First-principles data

## rhombohedral Tl₃SeO₃F₃ (R3), on the lattice of Tl3TeO3F3
r²SCAN results
energy at which optical absorption first reaches 10 per micrometre: 2.812 eV
optical reflectivity at a wavelength of 589 nm: 14.25 %
optical constant n at 589 nm: 2.213
imaginary part of the refractive index at 589 nm: 0.001
optical constant n at 193 nm: 2.172
imaginary part of the refractive index at 193 nm: 0.989

## triclinic InTeO₃H (P-1)
HSE06 results
energy at which optical absorption first reaches 10 per micrometre: 4.228 eV
optical reflectivity at a wavelength of 589 nm: 12.61 %
optical constant n at 589 nm: 2.101
imaginary part of the refractive index at 589 nm: 0.000
optical constant n at 193 nm: 2.272
imaginary part of the refractive index at 193 nm: 1.050

## trigonal Cd₂PbSe₂Te (P3m1)
HSEsol results
energy at which optical absorption first reaches 10 per micrometre: 2.132 eV
optical reflectivity at a wavelength of 589 nm: 29.41 %
optical constant n at 589 nm: 3.311
imaginary part of the refractive index at 589 nm: 0.421
optical constant n at 193 nm: 1.518
imaginary part of the refractive index at 193 nm: 1.526

## monoclinic ordered Ga₀.₄Al₀.₆P (Cm)
r²SCAN results
energy at which optical absorption first reaches 10 per micrometre: 3.463 eV
optical reflectivity at a wavelength of 589 nm: 26.88 %
optical constant n at 589 nm: 3.153
imaginary part of the refractive index at 589 nm: 0.000
optical constant n at 193 nm: 1.603
imaginary part of the refractive index at 193 nm: 3.047

## orthorhombic Bi₂GeO₅ (Cmc2₁)
r²SCAN results
energy at which optical absorption first reaches 10 per micrometre: 4.355 eV
optical reflectivity at a wavelength of 589 nm: 15.58 %
optical constant n at 589 nm: 2.304
imaginary part of the refractive index at 589 nm: 0.000
optical constant n at 193 nm: 2.176
imaginary part of the refractive index at 193 nm: 1.151

## monoclinic MgHg₂S₃ (Cm), Cm order
r²SCAN results
energy at which optical absorption first reaches 10 per micrometre: 2.305 eV
optical reflectivity at a wavelength of 589 nm: 22.38 %
optical constant n at 589 nm: 2.740
imaginary part of the refractive index at 589 nm: 0.363
optical constant n at 193 nm: 2.480
imaginary part of the refractive index at 193 nm: 1.302

## orthorhombic Cd₂La₃YO₈ (Amm2)
r²SCAN results
energy at which optical absorption first reaches 10 per micrometre: 4.359 eV
optical reflectivity at a wavelength of 589 nm: 14.19 %
optical constant n at 589 nm: 2.209
imaginary part of the refractive index at 589 nm: 0.000
optical constant n at 193 nm: 2.316
imaginary part of the refractive index at 193 nm: 1.265

## tetragonal ordered MgSn₀.₅Si₀.₅N₂ (I-42m), +1% uniaxial strain along [001]
DSH results
energy at which optical absorption first reaches 10 per micrometre: 4.732 eV
optical reflectivity at a wavelength of 589 nm: 13.04 %
optical constant n at 589 nm: 2.130
imaginary part of the refractive index at 589 nm: 0.000
optical constant n at 193 nm: 2.820
imaginary part of the refractive index at 193 nm: 0.775

## tetragonal Sr₂Al₂O₅ (P4/mmm)
r²SCAN results
energy at which optical absorption first reaches 10 per micrometre: 5.024 eV
optical reflectivity at a wavelength of 589 nm: 9.468 %
optical constant n at 589 nm: 1.889
imaginary part of the refractive index at 589 nm: 0.000
optical constant n at 193 nm: 2.107
imaginary part of the refractive index at 193 nm: 0.200

## monoclinic CuF₃ (C2/m)
rev-vdW-DF2 results
energy at which optical absorption first reaches 10 per micrometre: 1.638 eV
optical reflectivity at a wavelength of 589 nm: 23.71 %
optical constant n at 589 nm: 2.602
imaginary part of the refractive index at 589 nm: 0.818
optical constant n at 193 nm: 1.045
imaginary part of the refractive index at 193 nm: 0.000

## monoclinic ordered KAlSe₁.₅S₀.₅ (Pm)
HSE06 results
energy at which optical absorption first reaches 10 per micrometre: 4.810 eV
optical reflectivity at a wavelength of 589 nm: 11.79 %
optical constant n at 589 nm: 2.046
imaginary part of the refractive index at 589 nm: 0.000
optical constant n at 193 nm: 2.652
imaginary part of the refractive index at 193 nm: 1.307

## triclinic Al₇N₃Sb₂As₂ (P1)
HSE06 results
energy at which optical absorption first reaches 10 per micrometre: 2.216 eV
optical reflectivity at a wavelength of 589 nm: 34.44 %
optical constant n at 589 nm: 3.815
imaginary part of the refractive index at 589 nm: 0.306
optical constant n at 193 nm: 1.867
imaginary part of the refractive index at 193 nm: 2.319

## monoclinic ordered CuBS₁.₅Se₀.₅ (Pc), -3% uniaxial strain along [100]
PBEsol results
energy at which optical absorption first reaches 10 per micrometre: 2.694 eV
optical reflectivity at a wavelength of 589 nm: 31.02 %
optical constant n at 589 nm: 3.514
imaginary part of the refractive index at 589 nm: 0.037
optical constant n at 193 nm: 2.637
imaginary part of the refractive index at 193 nm: 1.581

## HgMoO4 (P2/c)
rMGGAC results
energy at which optical absorption first reaches 10 per micrometre: 3.080 eV
optical reflectivity at a wavelength of 589 nm: 21.14 %
optical constant n at 589 nm: 2.702
imaginary part of the refractive index at 589 nm: 0.000
optical constant n at 193 nm: 1.705
imaginary part of the refractive index at 193 nm: 1.159

## orthorhombic ordered CuIn₀.₅Al₀.₅Se₂ (Fmm2)
r2SCAN0 results
energy at which optical absorption first reaches 10 per micrometre: 3.133 eV
optical reflectivity at a wavelength of 589 nm: 21.80 %
optical constant n at 589 nm: 2.751
imaginary part of the refractive index at 589 nm: 0.008
optical constant n at 193 nm: 2.670
imaginary part of the refractive index at 193 nm: 1.903

## tetragonal AgAlSe₂ (P-4m2), -1.5% biaxial strain in the (001) plane
r²SCAN results
energy at which optical absorption first reaches 10 per micrometre: 3.313 eV
optical reflectivity at a wavelength of 589 nm: 21.15 %
optical constant n at 589 nm: 2.696
imaginary part of the refractive index at 589 nm: 0.125
optical constant n at 193 nm: 2.369
imaginary part of the refractive index at 193 nm: 1.823
experiment: unstrained AgAlSe2 (chalcopyrite, I-42d): refractive index 2.47